Calculated properties

tetragonal lithium calcium germanate (Li2CaGeO4) (space group I-42m)
functional: r2SCAN
magnetic moment per atom: 0.00 μ_B/atom

monoclinic Ge3Se4 (space group C2/m)
functional: HSE06
calculated band gap: 0.00 eV

monoclinic Zr2TaC2(0 1 0) slab (space group C2/c)
functional: r2SCAN
surface energy γ: 2.56 J m⁻²

hexagonal Li2O2 (space group P63/mmc), (10-11) surface
functional: r2SCAN
surface energy γ: 0.89 J m⁻²

tetragonal MgBeTe2 (space group I-42d)
functional: a model fitted to full electron-phonon transport (PBEsol, on bands fitted to HSE06's, with spin-orbit coupling)
optimised power factor S²σ for hole doping (directional mean, model calibrated on full matrix elements): 10 μW/(cm K²)

hexagonal Nb2Fe3Co(21-30) slab (space group P63/mmc)
functional: r2SCAN
surface energy γ: 2.75 J m⁻²

B2 MnNi (space group Pm-3m)
functional: r²SCAN, quasi-harmonic to first order
r²SCAN orientation-averaged coefficient of linear thermal expansion at 300 K: 9.29 ×10⁻⁶ K⁻¹
r2SCAN average linear TEC in the range 300–1000 K: 9.7 ×10⁻⁶ K⁻¹
mode-averaged Grüneisen parameter at 300 K calculated with the r²SCAN functional: 1.35
α_V B_T (300 K, r²SCAN): 4.18 MPa/K

orthorhombic LiMg3Ga3(1 0 0) slab (space group Cmcm)
functional: r2SCAN
WF: 3.94 eV